- Ce2O2S(10-11) surface (#164), 12.1 Å thick film: PBEsol+SOC density of states N(E) averaged over approximately EF ± 0.2 eV 2.311 states/eV per atom, highest spin magnetic moment among all atomic sites 0.914 μB, magnitude of the largest atomic orbital magnetic moment 0.827 μB
- CoNiCu2(11-20) surface (#187), 4.9 Å thick film: r²SCAN magnetic moment 0.62 μB per atom
- Pt5Cu (P4/mmm), (110) surface, 3.9 Å film: HSE06 calculated band gap 0.00 eV
- CdZn4Se2Te3 (R3m): r2SCAN+SOC hole conductivity effective mass (directional harmonic mean) 0.225 mₑ
- Mg4NiZn (Fmmm), Au substituting for Mg (site 2 of 2), 1 in 16: GAM density of states N(E) averaged over approximately EF ± 0.4 eV 0.417 states/eV per atom
- Ag2CdGeSe2Te2(1 1 0) surface (#42), 15.3 Å thick film: HISS+SOC ionization potential (IP) 5.79 eV
- Sc10Sb3Te3 (#189): optB88-vdW density of states N(E) averaged over approximately EF ± 0.4 eV 0.852 states/eV per atom
- CaO3(1 0 0) surface (#41), 11.3 Å thick film: BEEF-vdW E_vac − E_CBM 2.44 eV
- VMo2TaS8 (Imm2), neutral Ta-on-Mo antisite, 24-atom cell: mTASK density of states N(E) averaged over approximately EF ± 0.4 eV 0.154 states/eV per atom, near-EF spin polarization 8.12 %, total spin magnetic moment of the cell 4.025 μB, highest spin magnetic moment among all atomic sites 1.693 μB
- MnCr2O8, free-standing 2D crystal: r²SCAN ionization potential (IP) 9.01 eV
- Si2Te, Bi substituting for Te in a sheet, 1 in 8: TASK (remark: doubtful: the k-mesh, or the interpolation on it, may be too coarse) workfunction 3.90 eV
- La2IrPd(1 1 0) surface (#123), 10.1 Å thick film: HSEsol (remark: doubtful: it includes the strain energy of another functional's geometry) surface energy per unit area 0.83 J/m2